Calculated properties

formula; system; functional; remark; EB(In 3d5/2) (adsorbate-free surface E_vac = 0, calibrated to one experimental line) [eV]
bare a-InGaZnO4; "In atom (in C6H15InN; bonded to 2 C and N, and to O of the surface) of reacted (3-dimethylaminopropyl)dimethylindium (split into C6H15InN (on O) and CH3 (on In)), adsorbate coverage of 0.86 per nm²"; PBEsol ΔSCF on r2SCAN+rVV10 geometries; "its lab check passed, but had no case like this; one small patch, and a learned potential made the glass; its calibration, in a metal, may not carry over; other products may be lower"; 450.25